Simulation summary

Formula, Space group, System, Functional, Remark, Result
Sn2SiGeO8, "C2, no. 5", "Ge_Sn[0] center, 24-atom simulation cell", HSE06@PBE, -, calculated largest Eg near the Fermi energy 4.702 eV; calculated occupied-unoccupied gap 4.702 eV
(11-20) Sr2NiGe surface, "R3m, no. 160", 6.3 Å slab, DFT-HSE06, doubtful: it includes the strain energy of another functional's geometry, specific surface energy 0.68 J/m2
SbAsSe, C2/m, -, rev-vdW-DF2, -, V/N 26.7 Å^3/atom
HfZr2PtTe8, "P3m1, no. 156", "Vac_Zr[0] center (site 2 of 2), 36-atom simulation cell", r2SCAN+D3(BJ)+SOC, doubtful: the cell's symmetry or starting geometry may have kept it from a lower structure, density of states within about 0.4 eV of the Fermi energy 0.331 states/eV per atom